Computed values

PtTiSi (space group #22) by DFT-r2SCAN (remark: doubtful: it includes the strain energy of another functional's geometry) → formation energy from the elements -0.58 eV per atom
lithium tetrafluoroborate (space group #63) by DFT-r2SCAN → formation energy from the elements -3.17 eV per atom; vs observed: LiBF4 (P3121): formation enthalpy -1838.4 kJ/mol (298 K)
alpha-quartz germanium dioxide by DFT-PBEsol (remark: doubtful: it includes the strain energy of another functional's geometry) → formation energy from the elements -1.62 eV per atom; vs observed: formation enthalpy -131.7 kcal/mol (quartz type)
AlZnPt6 (space group #123) by MACE-MPA-0 (machine-learned potential) → formation energy from the elements -0.52 eV per atom